r2SCAN gives a (010) slab of Ti<sub>2</sub>Mo<sub>3</sub>Si<sub>4</sub> (P2<sub>1</sub>/c) (slab thickness = 13.2 Å) a work function φ of 4.0 eV.
HSE06 gives a (100) slab of TaPd (P4/nmm) (slab thickness = 8.2 Å) a work function φ of 4.0 eV.
PBEsol gives a (10-11) slab of RuIr<sub>3</sub> (P6<sub>3</sub>/mmc) (slab thickness = 9.6 Å) a work function φ of 5.0 eV.
r2SCAN gives a (110) slab of B2 ScAg (slab thickness = 9.6 Å) a work function φ of 3.7 eV.
HSE06 predicts that a (010) slab of CaYRhGa (Amm2) (slab thickness = 6.0 Å) has a work function φ of 3.4 eV.
r2SCAN gives the (001) surface of Mg2GaAl2 (P2/m) (13.8 Å film) a work function φ of 4.2 eV.
mBEEF gives the (11-20) surface of WTiSiC3 (P3m1) (9.5 Å film) a work function φ of 4.2 eV.
r²SCAN+rVV10 predicts that a (100) slab of AlAsO<sub>4</sub> (Cmmm) (slab thickness = 9.0 Å) has a work function φ of 7.8 eV.